Within optB88-vdW, Pb$_{2}$Si$_{4}$C$_{3}$Ge$_{3}$ [P3m1] (1 GPa) is found to have an atomic volume of 19 Å^3/atom.